Relaxed structures from a DFT study of Ge on Hf's site at the coherent twin boundary through the cations on (111) in HfN (Fm-3m)

They can include metastable forms and reference structures, such as a clean host or a free molecule. Learned potentials proposed many of the starting structures, and made any amorphous part.

A guest at one site (GeHf125N126), relaxed in r2SCAN:
252
Lattice="9.6 0 0 -4.8 8.3139 0 0 0 36.7369" pbc="T T T"
Hf 1.6 0.924 1.232
Hf 4.8 0.931 1.24
Hf 8 0.929 1.239
Hf -0.004 3.69 1.244
Hf 3.206 3.692 1.24
Hf 6.396 3.693 1.239
Hf -1.606 6.466 1.244
Hf 1.602 6.468 1.23
Hf 4.805 6.463 1.239
N 0.004 1.842 2.547
N 3.192 1.843 2.547
N 6.404 1.846 2.538
N -1.601 4.618 2.531
N 1.598 4.614 2.526
N 4.801 4.623 2.538
N -3.203 7.396 2.547
N -0.005 7.391 2.526
N 3.205 7.393 2.533
Hf -1.605 2.781 3.842
Hf 4.809 2.777 3.836
Hf -3.195 5.533 3.842
Hf 0.001 5.543 3.828
Hf 3.194 5.536 3.831
Hf 1.591 8.312 3.831
Hf 0 0 3.853
Hf 1.598 2.773 3.851
Hf -1.599 8.311 3.851
N 1.596 6.464 5.108
N 1.598 0.922 5.17
N 4.798 0.937 5.172
N 8.009 0.937 5.169
N -0.005 3.675 5.174
N 3.211 3.687 5.172
N 6.397 3.693 5.184
N -1.62 6.472 5.174
N 4.816 6.468 5.169
Hf 1.596 4.657 6.429
Hf 0.031 7.368 6.429
Hf 3.16 7.367 6.425
Hf 0.022 1.82 6.526
Hf 3.197 1.846 6.475
Hf 6.41 1.844 6.472
Hf -1.594 4.622 6.462
Hf 4.802 4.629 6.472
Hf -3.212 7.423 6.526
N 4.675 8.242 7.65
N -1.586 2.765 7.734
N 4.806 2.775 7.728
N 1.593 2.896 7.663
N 0.007 5.546 7.731
N 3.194 5.542 7.726
N -3.199 5.558 7.734
N -1.495 8.245 7.663
N 1.597 8.309 7.726
Hf 4.799 0.923 9.121
Hf 8.012 0.888 9.121
Ge 1.877 1.084 9.121
Hf 0.014 3.716 9.121
Hf 3.199 3.694 9.121
Hf 6.413 3.703 9.121
Hf -1.575 6.468 9.121
Hf 1.606 6.47 9.121
Hf 4.775 6.495 9.121
N -1.586 2.765 10.508
N 4.806 2.775 10.514
N 0.007 5.546 10.511
N 3.194 5.542 10.516
N -3.199 5.558 10.508
N 1.597 8.309 10.516
N 1.593 2.896 10.579
N -1.495 8.245 10.579
N 4.675 8.242 10.593
Hf 0.022 1.82 11.716
Hf -3.212 7.423 11.716
Hf 3.197 1.846 11.768
Hf 6.41 1.844 11.771
Hf -1.594 4.622 11.78
Hf 4.802 4.629 11.771
Hf 1.596 4.657 11.813
Hf 0.031 7.368 11.813
Hf 3.16 7.367 11.818
N 1.598 0.922 13.072
N 4.798 0.937 13.07
N 8.009 0.937 13.074
N -0.005 3.675 13.068
N 3.211 3.687 13.07
N 6.397 3.693 13.058
N -1.62 6.472 13.068
N 1.596 6.464 13.134
N 4.816 6.468 13.074
Hf 0 0 14.39
Hf -1.605 2.781 14.4
Hf 1.598 2.773 14.391
Hf 4.809 2.777 14.406
Hf -3.195 5.533 14.4
Hf 0.001 5.543 14.414
Hf 3.194 5.536 14.412
Hf -1.599 8.311 14.391
Hf 1.591 8.312 14.412
N 0.004 1.842 15.696
N 3.192 1.843 15.695
N 6.404 1.846 15.705
N -1.601 4.618 15.711
N 1.598 4.614 15.716
N 4.801 4.623 15.705
N -3.203 7.396 15.696
N -0.005 7.391 15.716
N 3.205 7.393 15.709
Hf 1.6 0.924 17.01
Hf 4.8 0.931 17.002
Hf 8 0.929 17.004
Hf -0.004 3.69 16.999
Hf 3.206 3.692 17.002
Hf 6.396 3.693 17.003
Hf -1.606 6.466 16.999
Hf 1.602 6.468 17.013
Hf 4.805 6.463 17.004
N -1.6 2.774 18.314
N 1.598 2.778 18.309
N 4.801 2.772 18.318
N -3.197 5.541 18.314
N 0 5.542 18.309
N 3.198 5.541 18.312
N -1.596 8.309 18.309
N 1.598 8.313 18.312
N 4.797 8.312 18.307
Hf 0.002 1.844 19.618
Hf 3.196 1.845 19.614
Hf 6.401 1.844 19.619
Hf -1.598 4.62 19.621
Hf 1.599 4.617 19.625
Hf 4.798 4.622 19.619
Hf -3.202 7.393 19.618
Hf -0.002 7.391 19.625
Hf 3.202 7.392 19.618
N 1.601 0.924 20.921
N 4.798 0.927 20.915
N 8 0.925 20.918
N -0.001 3.691 20.915
N 3.202 3.692 20.915
N 6.397 3.694 20.912
N -1.604 6.468 20.915
N 1.601 6.467 20.912
N 4.801 6.465 20.918
Hf -1.601 2.775 22.22
Hf 1.601 2.775 22.219
Hf 4.799 2.771 22.222
Hf -3.197 5.539 22.22
Hf 0 5.543 22.219
Hf 3.196 5.544 22.22
Hf -1.596 8.312 22.219
Hf 1.599 8.31 22.22
Hf 4.797 8.312 22.216
N 0.001 1.844 23.549
N 3.196 1.845 23.548
N 6.402 1.846 23.547
N 4.8 4.621 23.547
N -3.203 7.393 23.549
N -1.6 4.619 23.551
N 1.599 4.618 23.552
N -0.002 7.39 23.552
N 3.203 7.392 23.553
Hf 1.602 0.925 24.845
Hf 4.8 0.926 24.84
Hf 7.997 0.924 24.843
Hf -0.001 3.696 24.84
Hf 3.202 3.694 24.84
Hf 6.399 3.694 24.839
Hf -1.6 6.465 24.84
Hf 1.599 6.466 24.838
Hf 4.799 6.463 24.843
N -0.001 0 26.098
N -1.601 2.772 26.1
N 1.599 2.773 26.1
N 4.801 2.772 26.102
N -3.2 5.542 26.1
N 0 5.543 26.101
N 3.198 5.543 26.1
N -1.599 8.312 26.1
N 1.599 8.312 26.1
Hf -0.001 1.848 27.49
Hf 3.2 1.848 27.49
Hf 6.4 1.846 27.49
Hf -1.599 4.619 27.49
Hf 1.6 4.619 27.49
Hf 4.799 4.619 27.49
Hf -3.2 7.389 27.49
Hf 0 7.39 27.49
Hf 3.2 7.39 27.49
N -0.001 0 28.881
N -1.601 2.772 28.879
N 1.599 2.773 28.879
N 4.801 2.772 28.878
N -3.2 5.542 28.879
N 0 5.543 28.879
N 3.198 5.543 28.879
N -1.599 8.312 28.879
N 1.599 8.312 28.879
Hf 1.602 0.925 30.135
Hf 4.8 0.926 30.139
Hf 7.997 0.924 30.136
Hf -0.001 3.696 30.139
Hf 3.202 3.694 30.139
Hf 6.399 3.694 30.14
Hf -1.6 6.465 30.139
Hf 1.599 6.466 30.141
Hf 4.799 6.463 30.136
N 0.001 1.844 31.43
N 3.196 1.845 31.431
N 6.402 1.846 31.432
N -1.6 4.619 31.428
N 1.599 4.618 31.427
N 4.8 4.621 31.432
N -3.203 7.393 31.43
N -0.002 7.39 31.427
N 3.203 7.392 31.427
Hf -1.601 2.775 32.759
Hf 1.601 2.775 32.761
Hf 4.799 2.771 32.757
Hf -3.197 5.539 32.759
Hf 0 5.543 32.761
Hf 3.196 5.544 32.759
Hf -1.596 8.312 32.761
Hf 1.599 8.31 32.759
Hf 4.797 8.312 32.763
N 1.601 0.924 34.058
N 4.798 0.927 34.064
N 8 0.925 34.061
N -0.001 3.691 34.064
N 3.202 3.692 34.064
N 6.397 3.694 34.067
N -1.604 6.468 34.064
N 1.601 6.467 34.067
N 4.801 6.465 34.061
Hf 0.002 1.844 35.361
Hf 3.196 1.845 35.365
Hf 6.401 1.844 35.36
Hf -1.598 4.62 35.358
Hf 1.599 4.617 35.354
Hf 4.798 4.622 35.36
Hf -3.202 7.393 35.361
Hf -0.002 7.391 35.354
Hf 3.202 7.392 35.361
N -1.6 2.774 36.665
N 1.598 2.778 36.67
N 4.801 2.772 36.661
N -3.197 5.541 36.665
N 0 5.542 36.67
N 3.198 5.541 36.667
N -1.596 8.309 36.67
N 1.598 8.313 36.667
N 4.797 8.312 36.672

A guest at one site (GeHf125N126), relaxed in r2SCAN:
252
Lattice="9.6 0 0 -4.8 8.3139 0 0 0 36.7369" pbc="T T T"
Hf 1.6 0.924 1.233
Hf 4.799 0.931 1.243
Hf 8.001 0.931 1.243
Hf -0.005 3.691 1.243
Hf 3.205 3.691 1.243
Hf 6.4 3.695 1.242
Hf -1.606 6.464 1.243
Hf 1.6 6.466 1.233
Hf 4.806 6.464 1.243
N 6.4 1.846 2.538
N -1.599 4.619 2.538
N 1.6 4.613 2.53
N 4.799 4.619 2.538
N -0.005 7.393 2.53
N 3.205 7.393 2.53
N 0.008 1.843 2.551
N 3.192 1.843 2.551
N -3.2 7.399 2.551
Hf 4.81 2.777 3.842
Hf 7.99 2.777 3.842
Hf 0.002 5.544 3.83
Hf 3.198 5.544 3.83
Hf 6.4 5.532 3.842
Hf 1.6 8.312 3.83
Hf 1.6 2.775 3.856
Hf -1.597 8.312 3.856
Hf 4.797 8.312 3.856
N 1.6 6.466 5.108
N 1.6 0.924 5.169
N 4.79 0.94 5.175
N 8.01 0.94 5.175
N -0.009 3.679 5.175
N 3.209 3.679 5.175
N 6.4 3.695 5.19
N -1.619 6.467 5.175
N 4.819 6.467 5.175
Hf 1.6 4.661 6.429
Hf 0.037 7.369 6.429
Hf 3.163 7.369 6.429
Hf 0.023 1.834 6.52
Hf 3.177 1.834 6.52
Hf 6.4 1.841 6.472
Hf -1.594 4.622 6.472
Hf 4.794 4.622 6.472
Hf -3.2 7.417 6.52
N -1.595 2.768 7.733
N 4.795 2.768 7.733
N 1.6 2.91 7.657
N -3.2 5.548 7.733
N 0.005 5.546 7.73
N 3.195 5.546 7.73
N -1.48 8.245 7.657
N 4.68 8.245 7.657
N 1.6 8.308 7.73
Ge 1.6 0.924 9.123
Hf 4.791 0.906 9.123
Hf 8.009 0.906 9.123
Hf 0.02 3.696 9.123
Hf 3.18 3.696 9.123
Hf 6.4 3.695 9.122
Hf -1.589 6.483 9.123
Hf 1.6 6.466 9.123
Hf 4.789 6.483 9.123
N -1.596 2.769 10.512
N 4.796 2.769 10.512
N -3.2 5.548 10.512
N 0.005 5.546 10.515
N 3.195 5.546 10.515
N 1.6 8.308 10.515
N 1.6 2.913 10.588
N -1.478 8.243 10.588
N 4.678 8.243 10.588
Hf 0.024 1.834 11.722
Hf 3.176 1.834 11.722
Hf -3.2 7.418 11.722
Hf 6.4 1.841 11.773
Hf -1.594 4.622 11.773
Hf 4.794 4.622 11.773
Hf 1.6 4.662 11.817
Hf 0.037 7.369 11.817
Hf 3.163 7.369 11.817
N 1.6 0.924 13.076
N 4.79 0.941 13.07
N 8.01 0.941 13.07
N -0.01 3.678 13.07
N 3.21 3.678 13.07
N 6.4 3.695 13.055
N -1.62 6.466 13.07
N 1.6 6.466 13.137
N 4.82 6.466 13.07
Hf 1.6 2.775 14.389
Hf 4.809 2.777 14.404
Hf 7.991 2.777 14.404
Hf 0.003 5.544 14.415
Hf 3.197 5.544 14.415
Hf 6.4 5.532 14.404
Hf -1.596 8.312 14.389
Hf 1.6 8.311 14.415
Hf 4.796 8.312 14.389
N 0.008 1.843 15.693
N 3.192 1.843 15.693
N 6.4 1.846 15.707
N -1.599 4.62 15.707
N 1.6 4.613 15.715
N 4.799 4.62 15.707
N -3.2 7.4 15.693
N -0.005 7.393 15.715
N 3.205 7.393 15.715
Hf 1.6 0.924 17.012
Hf 4.799 0.931 17.001
Hf 8.001 0.931 17.001
Hf -0.006 3.691 17.001
Hf 3.206 3.691 17.001
Hf 6.4 3.695 17.003
Hf -1.607 6.463 17.001
Hf 1.6 6.466 17.011
Hf 4.807 6.463 17.001
N 1.6 2.778 18.308
N 4.802 2.772 18.317
N 7.998 2.772 18.317
N 0.001 5.543 18.311
N 3.199 5.543 18.311
N 6.4 5.54 18.317
N -1.594 8.31 18.308
N 1.6 8.312 18.311
N 4.794 8.31 18.308
Hf 0.004 1.845 19.616
Hf 3.196 1.845 19.616
Hf 6.4 1.844 19.62
Hf -1.597 4.621 19.62
Hf 1.6 4.615 19.624
Hf 4.797 4.621 19.62
Hf -3.2 7.395 19.616
Hf -0.003 7.392 19.624
Hf 3.203 7.392 19.624
N 1.6 0.924 20.924
N 4.799 0.927 20.917
N 8.001 0.927 20.917
N -0.002 3.692 20.917
N 3.202 3.692 20.917
N 6.4 3.695 20.912
N -1.604 6.466 20.917
N 1.6 6.466 20.911
N 4.804 6.466 20.917
Hf 1.6 2.776 22.218
Hf 4.802 2.772 22.221
Hf 7.998 2.772 22.221
Hf 0.003 5.544 22.22
Hf 3.197 5.544 22.22
Hf 6.4 5.541 22.221
Hf -1.596 8.311 22.218
Hf 1.6 8.31 22.22
Hf 4.796 8.311 22.218
N 0.004 1.845 23.55
N 3.196 1.845 23.55
N 6.4 1.847 23.549
N -1.599 4.619 23.549
N 4.799 4.619 23.549
N -3.2 7.395 23.55
N 1.6 4.616 23.553
N -0.003 7.392 23.553
N 3.203 7.392 23.553
Hf 1.6 0.924 24.847
Hf 4.802 0.925 24.842
Hf 7.998 0.925 24.842
Hf -0.002 3.696 24.842
Hf 3.202 3.696 24.842
Hf 6.4 3.695 24.84
Hf -1.6 6.464 24.842
Hf 1.6 6.466 24.838
Hf 4.8 6.464 24.842
N 3.201 -0.001 26.1
N 9.599 -0.001 26.1
N -1.601 2.772 26.102
N 1.6 2.773 26.1
N 4.801 2.772 26.102
N -3.2 5.542 26.102
N 0.001 5.543 26.101
N 3.199 5.543 26.101
N 1.6 8.312 26.101
Hf 0 1.848 27.491
Hf 3.2 1.848 27.491
Hf 6.4 1.846 27.491
Hf -1.599 4.619 27.491
Hf 1.6 4.619 27.491
Hf 4.799 4.619 27.491
Hf -3.2 7.39 27.491
Hf 0 7.39 27.491
Hf 3.2 7.39 27.491
N 3.201 -0.001 28.881
N 9.599 -0.001 28.881
N -1.601 2.772 28.88
N 1.6 2.773 28.881
N 4.801 2.772 28.88
N -3.2 5.542 28.88
N 0.001 5.543 28.88
N 3.199 5.543 28.88
N 1.6 8.312 28.88
Hf 1.6 0.924 30.136
Hf 4.802 0.925 30.14
Hf 7.998 0.925 30.14
Hf -0.002 3.696 30.14
Hf 3.202 3.696 30.14
Hf 6.4 3.695 30.142
Hf -1.6 6.464 30.14
Hf 1.6 6.466 30.143
Hf 4.8 6.464 30.14
N 0.003 1.846 31.432
N 3.197 1.846 31.432
N 6.4 1.847 31.432
N -1.599 4.619 31.432
N 1.6 4.616 31.428
N 4.799 4.619 31.432
N -3.2 7.394 31.432
N -0.002 7.391 31.428
N 3.202 7.391 31.428
Hf 1.6 2.776 32.763
Hf 4.802 2.772 32.76
Hf 7.998 2.772 32.76
Hf 0.003 5.544 32.761
Hf 3.197 5.544 32.761
Hf 6.4 5.541 32.76
Hf -1.596 8.312 32.763
Hf 1.6 8.311 32.761
Hf 4.796 8.312 32.763
N 1.6 0.924 34.058
N 4.798 0.927 34.065
N 8.002 0.927 34.065
N -0.002 3.692 34.065
N 3.202 3.692 34.065
N 6.4 3.695 34.069
N -1.604 6.466 34.065
N 1.6 6.466 34.07
N 4.804 6.466 34.065
Hf 0.004 1.845 35.365
Hf 3.196 1.845 35.365
Hf 6.4 1.844 35.361
Hf -1.597 4.621 35.361
Hf 1.6 4.616 35.358
Hf 4.797 4.621 35.361
Hf -3.2 7.395 35.365
Hf -0.003 7.392 35.358
Hf 3.203 7.392 35.358
N 1.6 2.778 36.674
N 4.802 2.772 36.665
N 7.998 2.772 36.665
N 0.001 5.543 36.67
N 3.199 5.543 36.67
N 6.4 5.54 36.665
N -1.594 8.31 36.674
N 1.6 8.313 36.67
N 4.794 8.31 36.674

A guest at one site (GeHf125N126), relaxed in r2SCAN:
252
Lattice="9.6 0 0 -4.8 8.3139 0 0 0 36.7369" pbc="T T T"
Ge 1.6 0.924 1.209
Hf 6.4 3.695 1.241
Hf 1.6 6.466 1.239
Hf 4.806 0.925 1.255
Hf 7.994 0.925 1.255
Hf -0.004 3.7 1.255
Hf 3.204 3.7 1.255
Hf -1.598 6.46 1.255
Hf 4.798 6.46 1.255
N 6.4 1.848 2.547
N -1.6 4.619 2.547
N 1.6 4.613 2.541
N 4.8 4.619 2.547
N -0.005 7.393 2.541
N 3.205 7.393 2.541
N -0.024 1.861 2.572
N 3.224 1.861 2.572
N -3.2 7.363 2.572
Hf 0.003 0.002 3.849
Hf 3.197 0.002 3.849
Hf 1.6 2.768 3.849
Hf 0.011 5.549 3.848
Hf 3.189 5.549 3.848
Hf 1.6 8.302 3.848
Hf 4.845 2.797 3.873
Hf 7.956 2.797 3.873
Hf 6.4 5.491 3.873
N 1.6 0.924 5.178
N 4.795 0.926 5.179
N 8.005 0.926 5.179
N 0 3.69 5.179
N 3.2 3.69 5.179
N 6.4 3.695 5.233
N -1.605 6.469 5.179
N 1.6 6.466 5.19
N 4.805 6.469 5.179
Hf 0.006 1.844 6.48
Hf 3.194 1.844 6.48
Hf 6.4 1.851 6.48
Hf -1.603 4.617 6.48
Hf 1.6 4.625 6.477
Hf 4.803 4.617 6.48
Hf -3.2 7.397 6.48
Hf 0.005 7.387 6.477
Hf 3.195 7.387 6.477
N -1.598 2.77 7.737
N 1.6 2.774 7.736
N 4.798 2.77 7.737
N -3.2 5.545 7.737
N 0.001 5.543 7.737
N 3.199 5.543 7.737
N -1.598 8.313 7.736
N 1.6 8.313 7.737
N 4.798 8.313 7.736
Hf 1.6 0.924 9.126
Hf 4.8 0.923 9.125
Hf 8 0.923 9.125
Hf 0 3.695 9.125
Hf 3.2 3.695 9.125
Hf 6.4 3.695 9.132
Hf -1.599 6.467 9.125
Hf 1.6 6.466 9.128
Hf 4.8 6.467 9.125
N 3.201 -0.001 10.516
N 6.4 0 10.516
N 9.599 -0.001 10.516
N -1.599 2.77 10.517
N 1.6 2.773 10.516
N 4.799 2.77 10.517
N -3.2 5.544 10.517
N 0 5.543 10.516
N 3.2 5.543 10.516
Hf 0.001 1.847 11.777
Hf 3.199 1.847 11.777
Hf 6.4 1.847 11.776
Hf -1.599 4.619 11.776
Hf 1.6 4.619 11.78
Hf 4.799 4.619 11.776
Hf -3.2 7.391 11.777
Hf 0 7.39 11.78
Hf 3.2 7.39 11.78
N 1.6 0.924 13.067
N 4.8 0.925 13.068
N 8 0.925 13.068
N -0.001 3.695 13.068
N 3.201 3.695 13.068
N 6.4 3.695 13.066
N -1.601 6.465 13.068
N 1.6 6.466 13.067
N 4.801 6.465 13.068
Hf 0 0 14.397
Hf 3.2 0 14.397
Hf -1.6 2.771 14.397
Hf 1.6 2.771 14.397
Hf 4.8 2.771 14.397
Hf -3.2 5.542 14.397
Hf 0.002 5.543 14.397
Hf 3.199 5.543 14.397
Hf 1.6 8.312 14.397
N 0 1.848 15.703
N 3.2 1.848 15.703
N 6.4 1.847 15.702
N -1.6 4.619 15.702
N 1.6 4.619 15.704
N 4.8 4.619 15.702
N -3.2 7.39 15.703
N 0 7.39 15.704
N 3.2 7.39 15.704
Hf 1.6 0.924 16.999
Hf 4.8 0.924 16.998
Hf 8 0.924 16.998
Hf -0.001 3.695 16.998
Hf 3.201 3.695 16.998
Hf 6.4 3.695 16.998
Hf -1.6 6.466 16.998
Hf 1.6 6.466 16.998
Hf 4.8 6.466 16.998
N 0 0 18.307
N 3.2 0 18.307
N -1.6 2.771 18.307
N 1.6 2.772 18.307
N 4.8 2.771 18.307
N -3.2 5.543 18.307
N 0.001 5.543 18.307
N 3.199 5.543 18.307
N 1.6 8.313 18.307
Hf 0 1.847 19.616
Hf 3.2 1.847 19.616
Hf 6.4 1.848 19.615
Hf -1.6 4.619 19.615
Hf 1.6 4.618 19.616
Hf 4.8 4.619 19.615
Hf -3.2 7.391 19.616
Hf -0.001 7.391 19.616
Hf 3.201 7.391 19.616
N 1.6 0.924 20.913
N 4.801 0.923 20.912
N 7.999 0.923 20.912
N 0 3.696 20.912
N 3.2 3.696 20.912
N 6.4 3.695 20.913
N -1.599 6.466 20.912
N 1.6 6.466 20.913
N 4.799 6.466 20.912
Hf 0 0 22.217
Hf 3.2 0 22.217
Hf 6.4 0.001 22.217
Hf -1.6 2.771 22.217
Hf 1.6 2.771 22.217
Hf 4.8 2.771 22.217
Hf -3.2 5.543 22.217
Hf -0.001 5.542 22.217
Hf 3.201 5.542 22.217
N 0 1.848 23.547
N 3.2 1.848 23.547
N 6.4 1.848 23.547
N -1.6 4.619 23.547
N 1.6 4.619 23.546
N 4.8 4.619 23.547
N -3.2 7.39 23.547
N 0 7.39 23.546
N 3.2 7.39 23.546
Hf 1.6 0.924 24.837
Hf 4.8 0.924 24.838
Hf 8 0.924 24.838
Hf 0 3.695 24.838
Hf 3.2 3.695 24.838
Hf 6.4 3.695 24.837
Hf -1.6 6.466 24.838
Hf 1.6 6.466 24.835
Hf 4.8 6.466 24.838
N 0 0 26.099
N 3.2 0 26.099
N -1.599 2.771 26.099
N 1.6 2.771 26.099
N 4.799 2.771 26.099
N -3.2 5.543 26.099
N 0.001 5.543 26.099
N 3.199 5.543 26.099
N 1.6 8.313 26.099
Hf 0 1.847 27.488
Hf 3.2 1.847 27.488
Hf 6.4 1.848 27.489
Hf -1.6 4.619 27.489
Hf 1.6 4.619 27.488
Hf 4.8 4.619 27.489
Hf -3.2 7.39 27.488
Hf 0 7.39 27.488
Hf 3.2 7.39 27.488
N 0.001 0.001 28.879
N 3.199 0.001 28.879
N 6.4 0.003 28.879
N -1.6 2.771 28.878
N 1.6 2.77 28.879
N 4.8 2.771 28.878
N -3.2 5.542 28.878
N -0.002 5.541 28.879
N 3.202 5.541 28.879
Hf 1.6 0.924 30.145
Hf 4.798 0.926 30.134
Hf 8.002 0.926 30.134
Hf -0.001 3.692 30.134
Hf 3.201 3.692 30.134
Hf 6.4 3.695 30.14
Hf -1.603 6.467 30.134
Hf 1.6 6.466 30.122
Hf 4.803 6.467 30.134
N -0.004 1.85 31.428
N 3.204 1.85 31.428
N 6.4 1.847 31.426
N -1.6 4.619 31.426
N 1.6 4.622 31.427
N 4.8 4.619 31.426
N -3.2 7.385 31.428
N 0.003 7.389 31.427
N 3.197 7.389 31.427
Hf 0.006 0.003 32.762
Hf 3.194 0.003 32.762
Hf 6.4 0.008 32.763
Hf -1.598 2.77 32.762
Hf 1.6 2.765 32.762
Hf 4.798 2.77 32.762
Hf -3.2 5.545 32.762
Hf -0.007 5.539 32.763
Hf 3.207 5.539 32.763
N 1.6 6.466 34.021
N 1.6 0.924 34.076
N 4.799 0.921 34.068
N 8.001 0.921 34.068
N 0.003 3.695 34.068
N 3.197 3.695 34.068
N 6.4 3.695 34.064
N -1.598 6.469 34.068
N 4.798 6.469 34.068
Hf 1.6 4.653 35.332
Hf 0.03 7.373 35.332
Hf 3.17 7.373 35.332
Hf 6.4 1.848 35.366
Hf -0.006 1.851 35.353
Hf 3.206 1.851 35.353
Hf -1.601 4.618 35.366
Hf 4.801 4.618 35.366
Hf -3.2 7.383 35.353
N -1.593 2.768 36.676
N 1.6 2.805 36.652
N 4.793 2.768 36.676
N 0.001 5.543 36.669
N 3.199 5.543 36.669
N -3.2 5.55 36.676
N -1.571 8.297 36.652
N 1.6 8.312 36.669
N 4.771 8.297 36.652
